When a neutral missing tellurium atom (v_Te) (site 3 of 3) in MgHg3Te4 in Pmn21 (32-atom cell) is calculated with r2SCAN, the mean outward shift of the defect site's first shell of neighbours is -0.144 Å and the largest shift of a host atom is 1.951 Å.